{"compound": "orthorhombic MgNiGe(101)", "space_group": "Pnma", "method": "DFT-r2SCAN", "remark": "on (101), C next to Mg, H to Mg and Ni", "barrier to splitting adsorbed CH4 in r2SCAN [eV]": 1.25, "barrier to splitting gaseous CH4 in r2SCAN [eV]": 1.168, "transition-state energy for splitting CH4 in r2SCAN [eV]": 1.17}